Computed values

[r²SCAN+rVV10] Br2Pb3Se2 (space group C2/m, #12): number of electrons in occupied 6s states per Pb atom = 2.0, occupied Pb 6s band centre relative to the VBM = -7.21 eV, number of electrons in occupied 6p states per Pb atom = 1.5, number of electrons in occupied 4p states per Se atom = 4.6, occupied Se 4p band centre relative to the VBM = -1.93 eV, number of electrons in occupied 4p states per Br atom = 5.4
[DFT-r2SCAN] La2YRh9 (space group R-3m): number of electrons in occupied 4d states per Rh atom = 8.2, barycentre of the filled part of the Rh 4d band referenced to the Fermi energy = -2.48 eV
[DFT-r2SCAN] Sr3Zn11 (space group Immm, #71): number of electrons in occupied 3d states per Zn atom = 10, barycentre of the filled part of the Zn 3d band referenced to the Fermi energy = -7.47 eV
[DFT-r2SCAN] Cu5PdS4 (space group Pmmn): number of electrons in occupied 3d states per Cu atom = 9.7, barycentre of the filled part of the Cu 3d band referenced to the Fermi energy = -2.58 eV, number of electrons in occupied 4d states per Pd atom = 9.1, barycentre of the filled part of the Pd 4d band referenced to the Fermi energy = -2.98 eV, number of electrons in occupied 3p states per S atom = 4.8, barycentre of the filled part of the S 3p band referenced to the Fermi energy = -4.31 eV
[DFT-r2SCAN] AlGa4Pd3Y2 (space group P-4m2, #115): number of electrons in occupied 4d states per Y atom = 1.9, barycentre of the filled part of the Y 4d band referenced to the Fermi energy = -2.31 eV, number of electrons in occupied 4d states per Pd atom = 9.2, barycentre of the filled part of the Pd 4d band referenced to the Fermi energy = -3.63 eV, number of electrons in occupied 4s states per Ga atom = 1.1, barycentre of the filled part of the Ga 4s band referenced to the Fermi energy = -6.88 eV
[DFT-r2SCAN] Au3Sb (space group Cmcm, #63): number of electrons in occupied 5d states per Au atom = 9.7, barycentre of the filled part of the Au 5d band referenced to the Fermi energy = -4.52 eV, number of electrons in occupied 5s states per Sb atom = 1.9, barycentre of the filled part of the Sb 5s band referenced to the Fermi energy = -9.33 eV, number of electrons in occupied 5p states per Sb atom = 3.4, barycentre of the filled part of the Sb 5p band referenced to the Fermi energy = -4.08 eV
[DFT-r2SCAN] Ca3O6RhY (space group R-3c, #167): number of electrons in occupied 4d states per Y atom = 1.3, occupied Y 4d band centre relative to the VBM = -3.68 eV, number of electrons in occupied 4d states per Rh atom = 7.3, occupied Rh 4d band centre relative to the VBM = -2.65 eV, number of electrons in occupied 2p states per O atom = 5.1, occupied O 2p band centre relative to the VBM = -3.20 eV
[DFT-r2SCAN] FeNi2Pt (space group I-4m2, #119): number of electrons in occupied 3d states per Fe atom = 6.5, barycentre of the filled part of the Fe 3d band referenced to the Fermi energy = -3.61 eV, number of electrons in occupied 3d states per Ni atom = 8.8, barycentre of the filled part of the Ni 3d band referenced to the Fermi energy = -2.14 eV, number of electrons in occupied 5d states per Pt atom = 9.1, barycentre of the filled part of the Pt 5d band referenced to the Fermi energy = -4.04 eV
[DFT-r2SCAN] GeMnO (space group Imm2, #44): number of electrons in occupied 3d states per Mn atom = 5.2, barycentre of the filled part of the Mn 3d band referenced to the Fermi energy = -3.45 eV, number of electrons in occupied 4s states per Ge atom = 1.5, barycentre of the filled part of the Ge 4s band referenced to the Fermi energy = -8.18 eV, number of electrons in occupied 4p states per Ge atom = 2.5, barycentre of the filled part of the Ge 4p band referenced to the Fermi energy = -3.94 eV
[DFT-r2SCAN] BNbV (space group I4/mmm, #139): number of electrons in occupied 4d states per Nb atom = 4.1, barycentre of the filled part of the Nb 4d band referenced to the Fermi energy = -2.37 eV, number of electrons in occupied 3d states per V atom = 4.0, barycentre of the filled part of the V 3d band referenced to the Fermi energy = -1.90 eV, number of electrons in occupied 2p states per B atom = 2.6, barycentre of the filled part of the B 2p band referenced to the Fermi energy = -2.81 eV
[DFT-r2SCAN] Ho2PbPd2 (space group P4/mbm, #127): number of electrons in occupied 5d states per Ho atom = 2.0, barycentre of the filled part of the Ho 5d band referenced to the Fermi energy = -2.59 eV, number of electrons in occupied 4d states per Pd atom = 9.3, barycentre of the filled part of the Pd 4d band referenced to the Fermi energy = -3.47 eV, number of electrons in occupied 6s states per Pb atom = 1.5, barycentre of the filled part of the Pb 6s band referenced to the Fermi energy = -8.95 eV
[DFT-r2SCAN] Au8Mg2Pd (space group C2/m, #12): number of electrons in occupied 4d states per Pd atom = 9.6, barycentre of the filled part of the Pd 4d band referenced to the Fermi energy = -2.59 eV, number of electrons in occupied 5d states per Au atom = 9.8, barycentre of the filled part of the Au 5d band referenced to the Fermi energy = -4.51 eV